Simulation summary

Formula & Space group & System & Theory & Remark & Calculated max. energy gap near E$_F$ [eV] \\
\hline
Ba$_4$Ti$_2$PtO$_{10}$ & Cmce, orthorhombic & neutral lithium interstitial, 34 atoms per supercell & HSE06 & doubtful & 2.096 \\